DFT results

Calculations on the Frank partial of interstitial type in GaP [F-43m] (Burgers vector 1/3⟨111⟩, line along ⟨110⟩, fault plane (111), lowest core structure found, dipole array with cores 19 Å apart) with r2SCAN (remark: not checked against measurements; the cell has little or no gap, so it may not be converged) yield a shortest Ga-P bond length at the P core of 2.27 Å, a maximum Ga–P bond length at the P core of 2.61 Å, a smallest P-P bond distance at the P core of 2.20 Å and a d_max(P–P) at the P core of 2.26 Å.